Q: What does binary-encounter-Bethe (BEB) theory on Hartree-Fock orbitals with an ωB97M-V threshold give for gaseous CF3CHFCF3 (name: 1,1,1,2,3,3,3-heptafluoropropane) (remark: not checked against measurements; its ionization threshold is unsure)?
A: The total electron-impact ionization cross section at 15 eV is 0.0547 Å², the total electron-impact ionization cross section at 20 eV is 0.500 Å², the total electron-impact ionization cross section at 30 eV is 3.35 Å², the total electron-impact ionization cross section at 50 eV is 7.36 Å², the total electron-impact ionization cross section at 70 eV is 9.30 Å² and the total electron-impact ionization cross section at 100 eV is 10.4 Å².

Task: estimate the binary-encounter-Bethe (BEB) theory on Hartree-Fock orbitals with an ωB97M-V threshold result for gaseous CF3CF2CH3 (name: 1,1,1,2,2-pentafluoropropane) (remark: not checked against measurements; its ionization threshold is unsure).
Answer: total electron-impact ionization cross section at 15 eV 0.105 Å², total electron-impact ionization cross section at 20 eV 0.843 Å², total electron-impact ionization cross section at 30 eV 3.70 Å², total electron-impact ionization cross section at 50 eV 7.31 Å², total electron-impact ionization cross section at 70 eV 8.91 Å² and total electron-impact ionization cross section at 100 eV 9.70 Å²

Q: What does binary-encounter-Bethe (BEB) theory on Hartree-Fock orbitals with an ωB97M-V threshold give for gaseous CF3Cl (name: chlorotrifluoromethane) (remark: not checked against measurements)?
A: The total electron-impact ionization cross section at 15 eV is 0.311 Å², the total electron-impact ionization cross section at 20 eV is 1.18 Å², the total electron-impact ionization cross section at 30 eV is 3.24 Å², the total electron-impact ionization cross section at 50 eV is 5.61 Å², the total electron-impact ionization cross section at 70 eV is 6.55 Å² and the total electron-impact ionization cross section at 100 eV is 6.92 Å².

Q: What does binary-encounter-Bethe (BEB) theory on Hartree-Fock orbitals with an ωB97M-V threshold give for gaseous H2SO4 (name: sulfuric acid) (remark: not checked against measurements)?
A: The total electron-impact ionization cross section at 15 eV is 0.173 Å², the total electron-impact ionization cross section at 20 eV is 1.17 Å², the total electron-impact ionization cross section at 30 eV is 3.60 Å², the total electron-impact ionization cross section at 50 eV is 6.29 Å², the total electron-impact ionization cross section at 70 eV is 7.38 Å² and the total electron-impact ionization cross section at 100 eV is 7.80 Å².